Calculated properties

With vdW-DF-cx, we obtain for a neutral native gallium interstitial in Ca2ZnGa4Al3 (space group P-4m2) (pure-element reservoirs, 30-atom supercell) (remark: doubtful: it includes the strain energy of another functional's geometry) a ΔEf of 2.05 eV.
Calculations on substitutional gallium on the gold site in Nb3Au2 (space group I4/mmm) (site fraction 1/10) with r2SCAN yield a unit-cell parameter a of 3.399 Å, a unit-cell parameter c of 15.24 Å, an average of the 14 shortest interatomic distances from the doping site of 3.021 Å and a relative change in mean atomic volume of -0.482 %.
Calculations on a (100) slab of Li2BaAs2 (space group I4/mmm) (11.2 Å thick) with r2SCAN yield a computed Eg (direct) of 0.668 eV.
Calculations on Pd substituting for Co (site 4 of 4) in Co8Ge5Si3 (space group R3) (1 in 16) with vdW-DF-cx (remark: doubtful: it includes the strain energy of another functional's geometry) yield a ΔE_sub of 0.29 eV.
Calculations on Ge2SeTe (space group Pmc21) with GW (G0W0 from r2SCAN) yield a computed Eg of 0.86 eV.
Calculations on substitutional potassium on the barium site in Ba2AuAg3Sn4 (space group C222) (site fraction 1/6) with r2SCAN+D3(BJ)-ATM (remark: doubtful: it includes the strain energy of another functional's geometry) yield a ΔE_sub of 1.75 eV.
With HSE12s, we obtain for CsK2Au2 (space group Cmc21) a computed Eg of 0.00 eV.
Calculations on substitutional gallium on the magnesium site (site 1 of 2) in high-pressure clinoenstatite (magnesium metasilicate) (site fraction 1/12) with r2SCAN+D3(BJ)-ATM yield a ΔE_sub of 5.37 eV.
Calculations on aluminum oxychloride (space group Pca2_1) with r2SCAN+rVV10 yield a heat of formation of -2.66 eV/atom. Experiment gives AlOCl (orthorhombic) a formation enthalpy of -793.3 kJ/mol (298 K).
With r2SCAN, we obtain for CrCo5 (space group Amm2) (remark: doubtful) an average DOS within approximately ±0.2 eV of the Fermi level of 0.853 states/eV per atom, an electron spin polarization in an energy window around EF of -35.54 % and a maximum local spin moment of 1.824 μ_B.
Calculations on a (001) slab of HfMoGe (space group Pnma) (16.5 Å thick) with BEEF-vdW yield a computed Eg of 0.00 eV.
With r2SCAN, we obtain for a (10-10) slab of Ca2HfIr3 (space group P6_3/mmc) (4.9 Å thick) a surface formation energy of 1.39 J m⁻².
Calculations on a (100) slab of lanthanum platinum borocarbide (space group I4/mmm) (3.8 Å thick) with r2SCAN+SOC yield a work function Φ of 3.96 eV.
With LDA, we obtain for a neutral vacant oxygen site in YSiO (space group R-3m) (pure-element reservoirs, 24-atom supercell) (remark: doubtful: it includes the strain energy of another functional's geometry) a ΔEf of 6.95 eV.
Calculations on Ir4CuAlGa2 (space group Amm2) with PET-OMAD-S (machine-learned potential) yield a GH of 93.01 GPa, an E_VRH of 245.6 GPa, a largest normal-mode wavenumber at the simulation cell's Brillouin-zone center of 334.4 cm-1, a ΔE_mix vs. I4/mmm Ir4CuGa3 and I4/mmm Ir4CuAl3 of 2.191 meV atom⁻¹, a Poisson's ratio from the Hill-averaged bulk and shear moduli of 0.320 and a longitudinal wave velocity of the polycrystalline aggregate of 4.759 km/s.
With HISS+SOC, we obtain for a (10-10)-oriented slab of Ta2NbP3 (thickness ≈ 10 Å, indexed as {11-20} in the underlying hexagonal cell, Ti substituted for the outermost Ta) a computed Eg of 0.00 eV.
Calculations on a (010) slab of Sr4Ag (space group Fdd2) (3.8 Å thick) with PBEsol yield an average DOS within approximately ±0.2 eV of the Fermi level of 1.565 states/eV per atom.
With r2SCAN, we obtain for neutral antisite nickel on the sulfur sublattice (next to 3 Co and 1 Ni) in Co5NiS8 (space group I-4m2) (pure-element reservoirs, 28-atom supercell) a ΔEf of 3.49 eV.
Calculations on the (11-20) surface of AuAlS2 (space group R-3m) (12.3 Å film) with PET-OMat-S+D3(BJ) (machine-learned potential) yield a surface formation energy of 0.77 J m⁻².
With SOGGA, we obtain for RbKCdSn (space group Amm2) a GH of 7.96 GPa, an E_VRH of 20.22 GPa, a Poisson's ratio from the Hill-averaged bulk and shear moduli of 0.270, a longitudinal wave velocity of the polycrystalline aggregate of 2.551 km/s, a polycrystalline shear wave velocity of 1.431 km/s and an elastic Debye temperature θD of 141.0 K.
With LDA, we obtain for a (101) slab of Ti4VGe3 (space group I4/mcm) (11.1 Å thick) a work function Φ of 3.95 eV.
With optB88-vdW, we obtain for substitutional rhenium on the palladium site (site 1 of 2) in TiAl3-type TaPd3 (site fraction 1/27) (remark: doubtful: it includes the strain energy of another functional's geometry) a ΔE_sub of 1.44 eV.
With PBEsol, we obtain for a (110) slab of Ca3Mg4Sc (space group P4/mmm) (8.0 Å thick) an average DOS within approximately ±0.2 eV of the Fermi level of 1.225 states/eV per atom.
With PBEsol+DMFT, we obtain for a neutral vacant hafnium site (site 1 of 2) in Hf4Nb2C3N3 (space group P2/m) (24 atoms per supercell) a largest lasting magnetic moment of any d shell in the paramagnetic regime of 0.107 μ_B and a highest instantaneous on-site magnetic moment of the d electrons of 1.641 μ_B.
With HSE12s, we obtain for a (10-11)-oriented slab of Ta6Mo (parent-cubic {653} orientation, with a thickness of about 8 Å) (remark: doubtful: this k-mesh is coarse for a metal) a work function Φ of 3.91 eV.
Calculations on a neutral Si vacancy (next to 1 Ge and 3 Si) in GeSi3 (space group Pmm2) (32-atom cell, Ge-rich) with r2SCAN yield a ΔEf of 3.75 eV.
With BLYP, we obtain for Au5Zn2Al2 (space group C2/m) an average DOS within approximately ±0.2 eV of the Fermi level of 0.249 states/eV per atom.
Calculations on a (110) slab of rubidium aluminate (space group I-42d) (15.8 Å thick) with PBEsol yield a computed Eg of 3.04 eV.
Calculations on a (10-10) slab of delafossite copper gallium oxide (space group R-3m) (6.0 Å thick) with SevenNet-0 (machine-learned potential) yield a surface formation energy of 1.33 J m⁻².
With HSE06, we obtain for a (100) slab of Ca4BiTe2I (space group I4/mmm) (15.8 Å thick) a computed Eg (direct) of 1.809 eV.
With r2SCAN, we obtain for a (10-11) slab of Co2NiCu2 (space group R-3m) (4.3 Å thick) a work function Φ of 4.53 eV.
With r2SCAN, we obtain for W substituting for Mg (3-fold site) in Mg3BN3 (space group P63/mmc) (1 in 24) (remark: doubtful: the moment doesn't fit the electron count, so bands are partly filled on this k-mesh) a total spin magnetic moment of the cell of 1 μ_B and a maximum local spin moment of 0.540 μ_B.